DFT results

According to r²SCAN, threefold-coordinated Si atom bonded to two Si and one O, close to the Al2O3/Si(001) interface (0.6 Å into the Si from interface 1, the upper (001) face of Si against Al2O3, total charge 0, reaction: Si-H + HF → Si-F + H2) (remark: one path at one site in one model; not checked against measurements) has a relative energy of the initial configuration (zero: neutral passivated defect alone + gaseous HF) of -0.58 eV, an energy at the top of the reaction barrier, taking the isolated uncharged passivated site plus HF in vacuum as zero of 1.06 eV, a final-state energy relative to the isolated neutral passivated site and gas-phase HF of -0.39 eV and an E(separated products) − E(separated reactants) of -1.14 eV. At the HISS level, a Si dangling bond (backed by three Si, a centre of the Pb family) near the interface of Si2N2O/Si(001) (0.8 Å into the Si from interface 1, total charge 0, reaction: Si-H + HF → Si-F + H2) (remark: one path at one site in one model; an end point may not be fully relaxed; the path dips below its start; not checked against measurements) shows a relative energy of the initial configuration (zero: neutral passivated defect alone + gaseous HF) of 0.75 eV. At the r2SCAN+rVV10 level, a Si dangling bond (backed by two Si and one Ge, a centre of the Pb family) near the interface of SiO2 on Si0.75Ge0.25(001) strained to Si (0.9 Å into the Si0.75Ge0.25 from interface 1, total charge 0, reaction: Si-H + HF → Si-F + H2) (remark: one path at one site in one model; not checked against measurements) shows a relative energy of the initial configuration (zero: neutral passivated defect alone + gaseous HF) of -0.49 eV, an energy at the top of the reaction barrier, taking the isolated uncharged passivated site plus HF in vacuum as zero of 1.03 eV and an E(separated products) − E(separated reactants) of -1.03 eV. At the RPBE level, a Si dangling bond (backed by three Si, a model of the Pb1 centre) near the interface of SiO2/Si(001) (0.6 Å into the Si from interface 2, total charge 0, reaction: Si-H + HF → Si-F + H2) (remark: one path at one site in one model; not checked against measurements) shows a relative energy of the initial configuration (zero: neutral passivated defect alone + gaseous HF) of 0.37 eV, an energy at the top of the reaction barrier, taking the isolated uncharged passivated site plus HF in vacuum as zero of 1.76 eV and an E(separated products) − E(separated reactants) of -0.71 eV. According to r2SCAN+rVV10, a near-interface Al dangling bond back-bonded to three N for Si3N4 on polar Al0.25Ga0.75N faces (0.7 Å into the Al0.25Ga0.75N from interface 1, the metal face, (0001), of Al0.25Ga0.75N against Si3N4, total charge 0, reaction: among the atoms of Al-H + HF, a step that breaks Al-H and N-H and forms H-H) (remark: one path at one site in one model; not checked against measurements) has a relative energy of the initial configuration (zero: neutral passivated defect alone + gaseous HF) of -1.16 eV, a final-state energy relative to the isolated neutral passivated site and gas-phase HF of -1.33 eV and an E(separated products) − E(separated reactants) of -2.02 eV. At the RPBE level, a near-interface Ge dangling bond with three Ge back-bonds at GeO2/Ge(001) (0.9 Å into the Ge from interface 1, total charge 0, reaction: Ge-H + HF → Ge-F + H2) (remark: one path at one site in one model; not checked against measurements) shows a relative energy of the initial configuration (zero: neutral passivated defect alone + gaseous HF) of 0.32 eV, an energy at the top of the reaction barrier, taking the isolated uncharged passivated site plus HF in vacuum as zero of 1.89 eV, a final-state energy relative to the isolated neutral passivated site and gas-phase HF of 0.53 eV and an E(separated products) − E(separated reactants) of 0.18 eV. According to HSE06, a Si dangling bond (backed by three O) near the interface of SiO2 on the polar faces of 4H-SiC (4.6 Å into the amorphous SiO2 from interface 1, the Si face, (0001), of 4H-SiC against SiO2, total charge 0, reaction: Si-H + HF → Si-F + H2) (remark: one path at one site in one model; not checked against measurements) has a relative energy of the initial configuration (zero: neutral passivated defect alone + gaseous HF) of -0.17 eV, an energy at the top of the reaction barrier, taking the isolated uncharged passivated site plus HF in vacuum as zero of 1.52 eV, a final-state energy relative to the isolated neutral passivated site and gas-phase HF of -1.15 eV and an E(separated products) − E(separated reactants) of -1.24 eV.